Simulation summary

PBEsol (partly with r²SCAN force constants) + T-matrix and Boltzmann transport predicts that a phosphorus atom occupying a carbon lattice site (P<sub>C</sub>) in 4H-SiC in #186 (defects of charge +1 on quasi-cubic C sites of the 4H lattice, mean over crystal directions, ignoring scattering by free carriers) (remark: the same calculation in r2SCAN missed its lab check on dopants that give free carriers; the defect's scattering is probably a little low) has a lattice thermal conductivity (LTC) with 1 × 10^17 defects/cm^3 at T = 300 K of 425 W/mK, a κ<sub>ph</sub> (T = 300 K, n<sub>def</sub> = 1 × 10¹⁸ cm⁻³) of 421 W/mK, a lattice thermal conductivity κ<sub>l</sub> (300 K, 1e19 defects/cm³) of 389 W/mK, a lattice heat conductivity for 1 × 10²⁰ defects per cubic centimetre at 300 K of 276 W/mK and a lattice thermal conductivity at 300 K for a defect concentration of 1 × 10²¹ cm⁻³ of 144 W/mK.